DFT results

r2SCAN gives LaCoSn6 [P4/mmm] (pressure: 0.5 GPa) a computed band gap of 0.0 eV.
PBEsol predicts that L10 PdAu [P4/mmm] has an E − E(R-3m ordering) of -19.89 meV per atom.
PBEsol predicts that Ba2Pd6SiAs [R-3m] has a formation energy per atom of -0.7 eV atom⁻¹.
PBEsol gives ScInTa2O8 [P2] a formation energy per atom of -2.9 eV atom⁻¹.
r2SCAN+D3(BJ)-ATM gives GeSeTe [Immm] (at 3 GPa) a near-Fermi-level density of states (DOS, window half-width ≈ 0.2 eV) of 0.198 states/eV per atom.
PBEsol gives Mn2FePtNi8 [Cm] (-1.6% biaxial strain in the (100) plane) a near-Fermi-level density of states (DOS, window half-width ≈ 0.4 eV) of 0.902 states/eV per atom, a spin polarization near the Fermi level of -2.28 %, a highest spin magnetic moment among all atomic sites of 3.159 Bohr magnetons, a total energy per atom referenced to zero strain of 7.725 meV per atom and a half-trace of the in-plane stress tensor (compression negative) of -6.996 GPa.
r2SCAN predicts that LaAgSbF [P4/nmm] (-2% uniaxial strain parallel to [001]) has an a-axis lattice constant of 4.326 Å, a c-axis lattice parameter of 9.090 Å, a ρ_calc of 7.565 g/cm3, a ⟨dNN⟩ of 2.735 Å, a shortest Ag–neighbor distance in the first coordination shell of 2.850 Å and a longest Ag–neighbour distance in the first coordination sphere of 3.059 Å.
PBEsol gives Mn2HfTeO8 [Cmmm] (FM) an a-axis lattice constant of 6.516 Å, a cell length b of 6.572 Å, a c-axis lattice parameter of 6.237 Å, a ρ_calc of 6.764 g/cm3 and a ⟨dNN⟩ of 1.948 Å.
LDA predicts that α-quartz SiO2 [P3121] (remark: doubtful: it includes the strain energy of another functional's geometry) has a formation energy per atom of -3.2 eV atom⁻¹. In experiments on it, the formation enthalpy is -910.94 kJ/mol (alpha, 298 K).
PET-OMat-S+D3(BJ) (machine-learned potential) predicts that Ga2S3 [I41md] (+1% uniaxial strain parallel to [001]) has a total energy per atom referenced to zero strain of 0.330 meV per atom and a uniaxial normal stress (compression negative) of 0.448 GPa.
PBEsol gives NaRb2Ag3BiSb [R3m] a C44 of 2.67 GPa.
r2SCAN predicts that KLaHf2O6 [P4/mmm] (on the lattice of KLaTi2O6) has a ⟨dNN⟩ of 2.102 Å and an average Hf-site bond length (6 nearest neighbors) of 1.968 Å.
LDA gives CdBH5 [C2/c] (-0.5% isotropic strain within the (001) plane) an electron band mass of 0.55 mₑ.
HSE06+BSE gives alpha-KrF2 (pressure: 0.5 GPa) a binding energy of the first direct exciton of 4.437 eV and a photon energy of the first optically allowed exciton resonance of 4.579 eV.
r2SCAN+D3(BJ) gives MgGeN2 [R-3m] (-0.5% uniaxial strain parallel to [1-100]) a total energy per atom referenced to zero strain of 0.323 meV per atom and a uniaxial normal stress (compression negative) of -2.237 GPa.
PET-OMat-S (machine-learned potential) gives CaMg2AsSb [P3m1] a volume of 26 A^3/atom.